Simulation summary

- ThCa6Te8 [Fm-3m]: HSE06 theoretical band gap 2.12 eV
- Zn5LaSr4 [P4/mmm]: r2SCAN electrons per atom (filled shells, La 5d) 2.9, band centre from the Fermi level (filled shells, La 5d) -1.51 eV, electrons per atom (filled shells, La 4f) 0.2, band centre from the Fermi level (filled shells, La 4f) -0.84 eV, electrons per atom (filled shells, Zn 3d) 10, band centre from the Fermi level (filled shells, Zn 3d) -7.19 eV
- CuZr4Ge [I422]: r2SCAN field gradient Vzz (Zr) 6.84 ×10²¹ V/m², field gradient's asymmetry (Zr) 0.46, quadrupole coupling size (Zr) 29.1 MHz, highest NQR line (Zr) 8.40 MHz, field gradient Vzz (Cu) -1.32 ×10²¹ V/m², field gradient's asymmetry (Cu) 0.00
- NiPt8Cu2 [C2/m]: r2SCAN quadrupole coupling size (Cu) 4.75 MHz, highest NQR line (Cu) 2.65 MHz
- EuGa2O7B2 [C2]: r2SCAN electrons per atom (filled shells, Ga 4p) 0.8, band centre from the Fermi level (filled shells, Ga 4p) -8.10 eV, electrons per atom (filled shells, B 2p) 1.0, band centre from the Fermi level (filled shells, B 2p) -8.95 eV, electrons per atom (filled shells, O 2p) 4.8, band centre from the Fermi level (filled shells, O 2p) -7.10 eV
- Nb4CrC2S4 [P2/m]: r2SCAN volume 15.0 Å³ per atom
- La2Zn7Ge [P-4m2]: r2SCAN absorption of a small sphere in water (400 to 700 nm) 16 μm²/μm³, absorption of a small sphere in water (700 to 1350 nm) 6.0 μm²/μm³
- Cu2Pd8Mg [C2/m]: r2SCAN mean Bader charge (Mg) 1.62 e, mean Bader charge (Pd) -0.27 e, mean Bader charge (Cu) 0.27 e